Calculated properties

ordered Al0.25In0.75N (P-43m); HSEsol (remark: doubtful: it includes the strain energy of another functional's geometry); energy of mixing from AlN and InN in the F-43m structure 34.95 meV/atom